Simulation summary

compound, case, functional, remark, result
hydroxylated monoclinic HfO₂ (001) facet with 7.6 μ-OH groups per nm², "surface O atom (bonded to 2 Hf, and to Mo of the adsorbate; 0.1 Å below the adsorbate-free surface's top heavy atom) beside intact adsorbed MoF6, coverage 0.95 per nm²", r²SCAN ΔSCF on r²SCAN+rVV10 geometries, "its lab check passed, but had no case like this; at best metastable, as a reacted form is lower", "binding energy E_b of the oxygen 1s level with respect to the vacuum level of the surface without adsorbates (calibrated to one measured line) 536.30 eV; XPS chemical shift of O 1s from the substrate component 1.00 eV; initial-state O 1s chemical shift referenced to the substrate signal 1.05 eV; O 1s XPS shift due to final-state effects, measured from the substrate's own peak -0.05 eV"
unhydroxylated α-quartz SiO₂(0001) terminated by siloxane bridges, "one impact of a neutral 50 eV Ar atom, incident along the normal, aimed at a point 0.1 Å from the highest Si atom, on a line that passes 1.57 Å from O at the top and 1.51 Å from O 0.1 Å below the top, slab at 0 K, depths below the host's highest atom, negative above it", r²SCAN molecular dynamics, "one trajectory, not a mean", projectile kinetic energy at 0.8 fs 50.02 eV; projectile kinetic energy at 5 fs 49.85 eV; projectile kinetic energy at 9.2 fs 48.37 eV; projectile kinetic energy at 13.6 fs 40.76 eV; projectile kinetic energy at 18.9 fs 9.52 eV; projectile kinetic energy at 20.1 fs 4.12 eV